Calculated properties

With DFT (PBEsol), we obtain for the (001) surface plane of HoAu2 (space group I4/mmm, No. 139) (9.0 Å thick film) a surface energy of 1.3 J/m2.
Calculations on In4Al2B2Sb5As3 (space group Imm2, No. 44) with MACE-MPA-0 (machine-learned potential) yield a shear modulus (Hill average) of 17.33 GPa, a Young's modulus (Hill average) of 46.72 GPa, a highest zone-centre vibration of the computed cell of 418.5 cm⁻¹, a Poisson's ratio (Hill average) of 0.348, a Vickers hardness (empirical estimate) of 2.617 GPa and a longitudinal speed of sound in a polycrystal of 3.782 km/s.
With hybrid DFT (HSE06), we obtain for SrAgZnSi2 (space group I-4m2) a density of states within about 0.2 eV of the Fermi level of 0.191 states/eV per atom.
With PET-OMAD-S (machine-learned potential), we obtain for a Zr_{Ta} center (site 1 of 2) in TaNbAsP (space group Pc, No. 7) (1-in-8 replacement) a substitution energy of -0.8 eV.
With PET-OMat-S (machine-learned potential), we obtain for a neutral Ag vacancy in Ca3Pd7Ag2 (space group C2/m) (36-atom cell, from the pure elements) a formation energy of 0.8 eV.
With DFT (r2SCAN), we obtain for Fe3B2 (space group P4/mbm) (remark: doubtful) an elastic constant C44 of 192.1 GPa, a Poisson's ratio (Hill average) of 0.220, a longitudinal speed of sound in a polycrystal of 7.914 km/s, a transverse speed of sound in a polycrystal of 4.743 km/s and an elastic Debye temperature of 755.4 K.
With HSE12, we obtain for the (001) surface of Mg5Rh6Cu (space group Immm) (19.4 Å film) (remark: doubtful: it includes the strain energy of another functional's geometry) a surface energy of 1.8 J/m2.
Calculations on the (100) surface plane of CaRu2C2 (space group I4/mmm, No. 139) (5.7 Å thick film) with HISS+SOC yield a density of states within about 0.2 eV of the Fermi level of 0.352 states/eV per atom.
With DFT (r2SCAN), we obtain for a Si_{In} center (site 1 of 2) in In4GaAl3Sb8 (space group R3m, No. 160) (1-in-8 replacement) a lattice constant a of 8.981 Å, a lattice constant c of 21.92 Å, a mean distance from the doped site to its 4 nearest neighbours of 2.656 Å and a change in volume per atom of -0.818 %.
Calculations on Te5S (space group P1) with DFT (LDA) yield a volume of 30 Å³/atom.
Calculations on a neutral Ru vacancy (site 3 of 3) in Ru5CoAl6 (space group P4/mmm) (24-atom cell, from the pure elements) with r2SCAN+SOC yield a formation energy of 1.5 eV.
With DFT (r2SCAN), we obtain for a Ga_{Al} center in Pd2CuAl4 (space group P4/mmm, No. 123) (1-in-16 replacement) a substitution energy of 0.4 eV.